DFT results

Formula; Space group; System; Method; Result
niobium monocarbide; Fm-3m, cubic; yttrium atom occupying a niobium lattice site; r2SCAN; "QTAIM atomic charge q(Y) 1.73 e; local magnetic moment on Y 0 μB; defect relaxation volume 6.8 Å3; shortest Y-C interatomic distance 2.33 Å"
titanium monosilicide; Pnma, orthorhombic; yttrium atom occupying a silicon lattice site; r2SCAN; "QTAIM atomic charge q(Y) 0.91 e; local magnetic moment on Y 0 μB; defect relaxation volume 15.0 Å3; shortest Y-Ti interatomic distance 2.52 Å; shortest Y-Si interatomic distance 2.77 Å"
titanium mononitride; Fm-3m, cubic; yttrium diffusing by the vacancy mechanism, occupying the Ti lattice site, associated with a missing Ti atom; r2SCAN; "net Bader charge of the Y atom in the transition state 1.91 e; transition-state yttrium magnetic moment 0 μB; saddle-point relaxation volume 10.3 Å3; shortest Y-N interatomic distance at the saddle point 2.03 Å"
tantalum monocarbide; Fm-3m, cubic; yttrium atom occupying a tantalum lattice site; r2SCAN; "QTAIM atomic charge q(Y) 1.73 e; local magnetic moment on Y 0 μB; shortest Y-C interatomic distance 2.33 Å"